{"compound": "polar o-Hf₀.₅Zr₀.₅O₂ with 6.25% of the cations replaced by Al and 1.56% of the O sites left vacant as compensation", "system": "in-plane lattice fixed to the polar phase's (111) plane at +1% biaxial strain, most stable orientation of this phase, one Hf₁₅Zr₁₅Al₂O₆₃ special quasirandom structure", "method": "r2SCAN+rVV10", "effective coordination of O atoms": 3.3, "average length of bonds to O [Å]": 2.117}
{"compound": "an isolated pair of neutral F and Cs atoms", "system": "lowest electronic state found, relative to the separate atoms", "method": "scalar-relativistic MP2", "remark": "not checked against measurements", "pair interaction energy at an interatomic distance of 1.1 Å [eV]": 46.07, "pair interaction energy at an interatomic distance of 1.2 Å [eV]": 27.18, "pair interaction energy at an interatomic distance of 1.3 Å [eV]": 15.68, "pair interaction energy at an interatomic distance of 1.4 Å [eV]": 8.506, "pair interaction energy at an interatomic distance of 1.5 Å [eV]": 3.837, "pair interaction energy at an interatomic distance of 1.6 Å [eV]": 0.676}
{"compound": "the gas-phase reaction NbCl4(NH2) → NbCl4 + NH2", "method": "ωB97M-V//PBE0-D3(BJ)", "remark": "not checked against measurements", "BDE_298 [kJ mol⁻¹]": 269.7, "reaction Gibbs free energy at 298 K and 1 bar [kJ mol⁻¹]": 219, "reaction Gibbs free energy at 500 K and 1 bar [kJ mol⁻¹]": 185, "reaction Gibbs free energy at 700 K and 1 bar [kJ mol⁻¹]": 153}
{"compound": "VO₂(H₃SiO₄)(OH)⁻ (aq)", "system": "tetrahedral, singlet, ligand bound by 1 O, protonated at O ×3; ligand, in any protonation state: silicate", "method": "ωB97M-V/SMD//B3LYP-D4 with no outer waters", "ligand O–V Wiberg bond order": 0.68, "min. WBI(V=O)": 1.65, "largest V=O Wiberg bond index": 1.72, "vanadium–hydroxo Wiberg bond order (WBO)": 0.80}
{"compound": "gas-phase dissociative electron attachment e⁻ + SiHMe(OEt)2 → SiMe(OEt)2⁻ + H", "method": "CCSD(T)//ωB97X-D3(BJ)", "remark": "not checked against measurements", "Eth (thermochemical, 0 K) [eV]": 2.86}
{"compound": "gaseous FeCp⁻", "system": "quintet, anion of: (cyclopentadienyl)iron", "method": "PBE0-D3(BJ)//ωB97X-D3(BJ)", "remark": "the triplet is spin-contaminated, so the true gap may differ much", "electronic energy difference (triplet minus quintet) [eV]": 0.53}
{"compound": "fcc Rh(111) junction with an H areal density of 12.4 × 10¹⁸ m⁻² between the two Rh leads", "system": "sequence from the lowest layer up, close-packed rows parallel, top and bottom leads aligned", "method": "r²SCAN", "remark": "this method missed its lab check; an idealized interface; it has moments that may be an artifact", "work of separation at the weakest cut [J/m^2]": 2.81}
{"compound": "isolated neutral V–I diatomic system", "system": "lowest-lying state found, measured from the free-atom dissociation limit", "method": "scalar-relativistic Hartree-Fock", "remark": "not checked against measurements", "pair interaction energy at an interatomic distance of 2.2 Å [eV]": -0.707}
{"compound": "α-cristobalite SiO2(101) with 4.9 single silanols per nm²", "system": "band of the bend of OH bonded to Ru and Si (one mode per cell) at the reacting site after the step O-H* + Ru(EtCp)(dmpd) → O-Ru(EtCp)* + Hdmpd (dmpd = 2,4-dimethylpentadienyl), 1.6 nm² cell", "method": "GGA-PBEsol", "remark": "not checked against measurements; the product may have lower forms", "out-of-plane IR intensity per cell [km/mol]": 9.2}
{"compound": "O vacancy in a-InGaZnO₄", "system": "O site with 3 In + 1 Ga neighbours, averaged over 6 sites", "method": "HSE", "remark": "a learned potential made the glass; probably too shallow; leaves out levels buried in the valence band; some of its traps are shallow in r2SCAN, and may ionise in a larger cell", "filled KS defect level vs. CBM, q = 0 [eV]": -0.99}
{"compound": "gas-phase ion-pair formation e⁻ + IrMeCl3 → IrMeCl2⁺ + Cl⁻ + e⁻", "method": "B2GP-PLYP-D3(BJ)//ωB97X-D3(BJ)", "remark": "not checked against measurements; a ground state's spin is unsure", "Eth (thermochemical, 0 K) [eV]": 8.21}
{"compound": "α-Al₂O₃", "system": "H at an interstitial site paired with an O interstitial, ground-state configuration in each charge state", "method": "HSE", "remark": "not checked against measurements", "CTL (+1/-1) referenced to the valence band edge, cell volume changed hydrostatically by -1.5% [eV]": 3.559, "CTL (+1/-1) referenced to the valence band edge, cell volume changed hydrostatically by +1.5% [eV]": 3.521, "(+1/-1) charge transition level above the VBM at -2% biaxial strain in the (001) plane [eV]": 3.435, "(+1/-1) charge transition level above the VBM at +2% biaxial strain in the (001) plane [eV]": 3.422, "defect level E(+1/-1) − Ev in the most stable orientation, uniaxially stressed along [100] to -1% strain [eV]": 3.532, "defect level E(+1/-1) − Ev in the most stable orientation, uniaxially stressed along [100] to +1% strain [eV]": 3.504}
{"compound": "solid Al2(NEt2)2(tBu)Cl3", "system": "molecular crystal, space group P21/c, 4 formula units per primitive cell, hypothetical packing copied from the Ga analogue", "method": "rev-vdW-DF2", "remark": "this method missed its lab check on differences between like compounds; this functional's sublimation energies depend on the pseudopotentials", "electronic sublimation energy (no vibrational corrections) [kJ mol⁻¹]": 128.5, "sublimation enthalpy at 298 K, estimated as the static lattice energy magnitude minus 2RT [kJ mol⁻¹]": 123.6, "intermolecular cohesive energy (molecules fixed in their crystal conformation) [kJ mol⁻¹]": 130.6, "molecular relaxation energy (gas-phase minimum minus isolated molecule at its crystal geometry) [kJ mol⁻¹]": -2.1}
{"compound": "MoF₆* → MoF₅* + F* on Mo(321) already carrying 10.8 × 10¹⁴ H adatoms/cm²", "system": "1.11 nm² surface supercell", "method": "rev-vdW-DF2", "remark": "this method missed its lab check on clean surfaces' barriers; further bonds break past the saddle", "apparent activation barrier, referenced to the gas-phase reactant [eV]": -2.52}
{"compound": "PtAl₂", "space_group": "Fm3̄m", "system": "substitutional Cl impurity at the Al site", "method": "RPBE", "remark": "not checked against measurements", "defect formation energy relative to the lowest-energy Cl site at the Pt-rich limit where a native defect becomes spontaneous [eV]": 0.52, "defect formation energy relative to the lowest-energy Cl site at the Al-rich limit where a native defect becomes spontaneous [eV]": 2.62, "E_f − E_f,min for Cl sites at mid-range chemical potentials [eV]": 1.57}
{"compound": "Zr-doped polar orthorhombic (Pca2_1) HfO₂ with Zr on 25% of cation sites, the dopants filling adjacent cation planes normal to the polar phase's c axis in turn", "system": "supercell of Hf₂₄Zr₈O₆₄, σij = 0 for all components", "method": "r2SCAN+rVV10", "direction-averaged clamped-strain static permittivity": 21.9, "εaa(0) at fixed strain, a being the long axis": 19.4, "static relative permittivity εr along the b axis at constant strain": 23.8, "static dielectric constant parallel to the polarization axis c at constant strain": 22.4}
{"compound": "wurtzite ZnO", "system": "substitutional Si impurity at the Zn site, charge state +2", "method": "GGA-PBEsol", "d_Si–O (4 nearest O) [Å]": 1.68, "stretching force constant between silicon and each of its 4 nearest oxygen atoms [eV/Å²]": 17.2}
{"compound": "gaseous InF3(C2H4)", "method": "PBE0-D3(BJ)", "In-F bond length (central atom to ligand) [Å]": 1.941, "In-C bond length (central atom to ligand) [Å]": 2.644, "IAO net atomic charge on the central indium atom [e]": 1.63, "Bader partial charge on the In centre [e]": 2.01}
{"compound": "wurtzite GaN", "space_group": "P63mc", "system": "F migration by the vacancy mechanism, path: the lowest for long-range travel within one plane, on N's site, paired with a vacancy of N, charge +3", "method": "HSE", "remark": "the pair may not be bound; not checked against measurements", "migration barrier [eV]": 3.43}
{"compound": "amorphous phase of In-Ga-Zn-O with 3:1:1 cation stoichiometry", "system": "Zn atom (bonded to 4 O at 1.88 to 2.09 Å), quenched sample no. 1, free of defects", "method": "HSE06 on r2SCAN geometries", "remark": "such values missed their lab check; a learned potential made the glass", "⁶⁷Zn C_Q [MHz]": 21.8}
{"compound": "diamond cubic Si", "system": "substitutional Zn paired with a single vacancy, charge -2, spin 1, about C3v symmetry, nucleus: Si with 4 Si at 2.36 to 2.37 Å, 3.98 Å from the atom with the most spin, mean of 6 alike", "method": "HSE", "remark": "rough, as it's sensitive to the k-mesh; the isotropic part lacks core polarization", "weakest principal silicon-29 hyperfine coupling [MHz]": -9.77, "median-magnitude eigenvalue of A(²⁹Si) [MHz]": -10.1, "largest-magnitude principal component of A(²⁹Si) [MHz]": -15.6}
{"compound": "single Ni atom on freestanding monolayer 1H-MoS₂ with a top-and-bottom S pair both substituted by O", "system": "initial adsorption site, periodic layer of 81 atoms per supercell", "method": "r2SCAN+rVV10", "absolute HOMO level on the vacuum scale, atom side [eV]": -5.47, "E_LUMO − E_vac (atom side) [eV]": -4.29}
{"compound": "Al(C₂H₅)₃ on Al-terminated theta-phase CuAl₂(001) with a preadsorbed chlorine density of 8.2 × 10¹⁴ atoms/cm²", "system": "1.46 nm² surface supercell", "method": "r2SCAN+rVV10//rev-vdW-DF2", "remark": "a rough estimate, and no saddle", "energy cost of forcing the molecule through the layer, with respect to the gas [eV]": 0.17}
{"compound": "amorphous Si₃N₄ with 4.3 NH₂ and 4.3 NH per 100 Å² versus amorphous SiO₂ with 4.1 OH per 100 Å²", "system": "initial uptake of HfCl4 after the inhibitor acetylacetone (enol) (100 Pa; a layer with a one-molecule gap in each cell wherever it stays), under 10 Pa of precursor", "method": "transition-state theory on optB88-vdW//r2SCAN+rVV10 (no better than guessing on published processes)", "remark": "r2SCAN+rVV10 missed its lab check on sticking probabilities; first steps on ideal surfaces, not a film's selectivity; one patch of a glass that a learned potential made; the limits are for a further step that takes 1 s or no time; the slab has a lower form; this approach missed its lab check on selectivity; uptake on Si3N4 may be too high", "lower-bound log₁₀ uptake-rate ratio, Si₃N₄/SiO₂, at 150 °C": -8.6, "lower-bound log₁₀ uptake-rate ratio, Si₃N₄/SiO₂, at 250 °C": -7.3, "log10(r_Si₃N₄/r_SiO₂) upper bound (150 °C)": 0.0, "log10(r_Si₃N₄/r_SiO₂) upper bound (250 °C)": 0.0}
{"compound": "the gas-phase reaction SeH(NHtBu) → SeH + NHtBu", "method": "PBE0-D3(BJ)", "remark": "not checked against measurements", "BDE_298 [kJ mol⁻¹]": 218.5, "reaction entropy change at 298 K, 1 bar [J/(mol K)]": 160}
{"compound": "gas-phase reaction SiMe3(NEt2) + H2O → SiMe3(OH) + HNEt2", "method": "r2SCAN-D4//PBE0-D3(BJ)", "remark": "not checked against measurements; the barrier from the reactants' complex may be much higher", "one-step activation enthalpy at 298 K relative to the separated reactants [kJ mol⁻¹]": 74.0}
{"compound": "the gas-phase dissociative electron attachment e⁻ + GeMe(OMe) → Ge(OMe) + CH3⁻", "method": "CCSD(T)//ωB97X-D3(BJ)", "remark": "not checked against measurements", "Eth (thermochemical, 0 K) [eV]": 2.75}
{"compound": "monoclinic HfO2", "space_group": "P21/c", "system": "interstitial Mn, in the lowest form on its migration path", "method": "HSE", "remark": "not checked against measurements", "relaxation volume for q = +2, EF at the VBM [Å^3]": 7.0, "relaxation volume in charge state +2 with the Fermi level at the conduction band minimum [Å^3]": 7.1}
{"compound": "RuSi", "space_group": "Pm3̄m", "system": "Ru-rich by 0.2 at.%", "method": "RPBE + transition-state theory with r2SCAN vibrations", "remark": "the same calculation in r2SCAN missed its lab check on diffusion in compounds; a lower path may exist", "Ea of the net-transport (non-tracer) diffusivity of Si at 300 °C [eV]": 1.77, "base-10 logarithm of the net-transport diffusion coefficient of silicon, as distinct from its tracer value, in cm²/s at 100 °C": -27.4, "base-10 logarithm of the net-transport diffusion coefficient of silicon, as distinct from its tracer value, in cm²/s at 300 °C": -19.0, "base-10 logarithm of the net-transport diffusion coefficient of silicon, as distinct from its tracer value, in cm²/s at 400 °C": -16.7}
{"compound": "gaseous IrCl3(NH2)⁻", "system": "triplet, anion of: amidotrichloroiridium", "method": "ωB97X-D3(BJ)", "remark": "a ground state's spin is unsure", "charge on the Ir atom from Hirshfeld population analysis (HPA) [e]": 0.16, "minimum Hirshfeld charge on a single Cl atom [e]": -0.40, "most positive Hirshfeld charge on a single Cl atom [e]": -0.32, "Hirshfeld group charge q(NH2) of the amido ligand [e]": -0.13, "Hirshfeld atomic spin population of iridium": 1.43, "minimum stockholder (Hirshfeld) spin population at an individual Cl atom": 0.07}
{"compound": "gas-phase reaction CH3C(CH2)OH → CH2C(CH2)OH + H", "method": "rev-vdW-DF2//PBE0-D3(BJ)", "remark": "not checked against measurements", "molar enthalpy of reaction at 298 K [kJ mol⁻¹]": 369.5}
{"compound": "reaction Ru(acac)2(CO)2* → Ru(acac)2(CO)* + CO* on Ru(0001) precovered with 1.9 acac per nm²", "system": "1.59 nm² cell, acac: acetylacetonate", "method": "optB88-vdW//rev-vdW-DF2", "remark": "the same calculation in rev-vdW-DF2 missed its lab check on clean surfaces' barriers; the saddle has no imaginary mode on a rigid slab; it binds differently on the clean surface", "ΔEa,app (covered − clean), with gas-phase reference states [eV]": 0.89}